* surface reaction O3(ads) → O2(ads) + O(ads) on Cp-covered Rh(211) (1.7 Cp nm⁻²), 1.78 nm² of surface per periodic cell: r2SCAN+rVV10//rev-vdW-DF2 (remark: the same calculation in rev-vdW-DF2 missed its lab check on clean surfaces' barriers; an adsorbed state may be short-lived; it may split as it lands; the search may have missed a lower arrangement of the layer; no saddle was found on the path; the slab's lower magnetic state isn't used) barrier along the proposed path, relative to the adsorbed reactant 0.00 eV
* dissociation of adsorbed MoBr3 into adsorbed MoBr2 and Br on Mo/Si-terminated tetragonal MoSi2(110): rev-vdW-DF2 (remark: this method missed its lab check; no saddle, and the path may rise further; the top lies below the separated reactants or products) barrier along the proposed path, relative to the adsorbed reactant 0.07 eV